Calculated properties

formula, symmetry, theory, remark, intrinsic σ/τ at 900 K [×10¹⁸ per Ω m s]
Sr2PdF6, Cmce, r²SCAN + SOC, "The holes are so heavy that they may hop rather than move in bands, which the calculation assumes", 1e-05